[DFT-r2SCAN] Zr2PbC [P6_3/mmc]: formation energy = -0.8 eV/atom